DFT results

DFT-LDA predicts that CoAuAl₃ (P3m1, No. 156) has an electronic density of states near the Fermi level (within about 0.4 eV) of 0.263 states/eV per atom.

DFT (PBE) gives a Pt atom occupying a Pd lattice site (PtPd) (11-fold site) in Pd₅CdSe (P4/mmm, No. 123) (10% Pt) an electronic density of states near the Fermi level (within about 0.4 eV) of 0.380 states/eV per atom.

DFT-LDA predicts that a neutral H interstitial in Na2H (P-3m1) (27-atom cell) has an electronic density of states near the Fermi level (within about 0.4 eV) of 0.185 states/eV per atom.

DFT (PBE) predicts that Mn substituting for Mo (site 1 of 2) in MoN (P63/mmc) (1 in 16) has an electronic density of states near the Fermi level (within about 0.4 eV) of 0.450 states/eV per atom, a spin polarization near the Fermi level of 10.64 %, a net spin magnetic moment per cell of 2.99 Bohr magnetons and a maximum local spin moment of 3.027 Bohr magnetons.